DFT results

We ran HSE06 on MgCoBO4 [Pnma] and found that its calculated least direct gap is 4.51 eV and its calculated band gap with spin-orbit coupling is 4.39 eV.
When CuMgP [P-62m] is calculated with HSE06, the calculated least direct gap is 1.09 eV, the calculated band gap with spin-orbit coupling is 0.20 eV and the calculated least direct gap with spin-orbit coupling is 1.09 eV.
We ran r2SCAN+rVV10 on Cs2PoSe [Pnma] and found that its calculated least direct gap is 1.79 eV and its calculated band gap with spin-orbit coupling is 1.61 eV.
When AcCeK2O4 [P2/m] is calculated with HSE06, the calculated least direct gap is 2.78 eV.